Compound; Symmetry; Theory; Remark; Result
Ru3Pt; Pm-3m, No. 221; PBEsol; doubtful; energy of mixing from Pt and Ru in the Fm-3m structure -19.14 meV/atom
MnV2S4; P-1, No. 2; PBEsol; "not the ground state; doubtful"; "density 4.702 g/cm³; mean distance to the nearest neighbour 2.314 Å; lattice constant a 3.179 Å; lattice constant b 5.768 Å; lattice constant c 6.281 Å"